Simulation summary

With optB88-vdW//r2SCAN+rVV10, we obtain for the reaction [C4H9S]* + HfCl4 → Cl* + [C4H9S]HfCl3 at a full inhibitor layer of butanethiol (bound by BuSH + OH* → C4H9S* + H2O; 3.3 per nm²), less one molecule per cell, on amorphous HfO2 with 6.7 OH per nm² (1.19 nm² cell) (remark: not checked against measurements; from a constrained structure, not a true saddle; one patch of a glass that a learned potential made; the constraint may raise the top) a transition-state level, with the zero of energy at the separated reactants of -0.96 eV and an activation barrier relative to the adsorbed state of 0.75 eV. With r2SCAN+rVV10, we obtain for the reaction [C5H9O2]* + HfCp(NMe2)3 → NMe2* + [C5H9O2]Hf(C5H5)(NMe2)2* (HfCp(NMe2)3 = (cyclopentadienyl)tris(dimethylamido)hafnium) at a full inhibitor layer of pivalic acid (bound by tBuCOOH → C5H9O2* + ½ H2; 3.8 per nm²) on bare Ru(0001) (1.57 nm² cell) (remark: not checked against measurements; from a constrained structure, not a true saddle) a transition-state level, with the zero of energy at the separated reactants of 3.47 eV and an activation barrier relative to the adsorbed state of 4.11 eV.